Computed values

Sr4HgCdPb2 (P4/mmm) | DFT-r2SCAN | ΔHf: -0.66 eV per atom
Si₂O₃(OH)₂·3H₂O (#1) | r²SCAN+rVV10 | ΔHf: -1.70 eV per atom [experiment: H4SiO4 (phase not stated): formation enthalpy -1481.1 kJ/mol (298 K)]
LiMgTiOsO6 (R3) | DFT-r2SCAN | ΔHf: -2.33 eV per atom
KPF6 (P-3m1) | r²SCAN+rVV10 | ΔHf: -3.01 eV per atom [experiment: KPF6 (phase not stated): formation enthalpy -2337 kJ/mol]